1. zinc-blende InP (F-43m), (110) surface, 12.6 Å film: PBEsol ionisation energy 5.20 eV; vs measured: ionisation energy 5.69 eV (zincblende, (110) face, 300 K, photoemission)
2. β-Ge3N4 (P63/m), neutral N interstitial, 28-atom cell: LDA total spin magnetic moment of the cell 1 μ_B, largest local spin magnetic moment μ<sub>spin</sub> 0.375 μ_B
3. GaInO3 (R-3): MACE-MPA-0+D3(BJ) (machine-learned potential) B<sub>0</sub> 180 GPa
4. 3R-molybdenum(IV) telluride, atomically thin sheet, 3-layer: rev-vdW-DF2 (remark: doubtful) ionisation energy 4.85 eV; vs measured: MoTe2 (P63/mmc): ionisation energy 4.9 eV ((0001) face, photoemission)
5. WMoS<sub>3</sub>Se (Pm, no. 6), atomically thin sheet, 2-layer: r²SCAN+rVV10 (remark: doubtful) ionisation energy 5.73 eV
6. InBAsP (Pmn21): PBE+D3(BJ) calculated bandgap energy 0.21 eV
7. Pd<sub>2</sub>Au<sub>3</sub>, (100) slab, thickness ≈ 8 Å, indexed as {211} in the underlying cubic cell, Ag substituted for the outermost Pd: PBEsol mean nearest-neighbour distance 2.791 Å, distance between the outermost atomic planes 7.216 Å, nearest-neighbour separation between a substitutional atom and the host film 2.792 Å
8. VRu<sub>2</sub>Fe (Fm-3m, no. 225): PBEsol (remark: doubtful: the average over energy may be far from the value at the Fermi level itself, and can even change the other way) spin polarisation near the Fermi level -17.43 %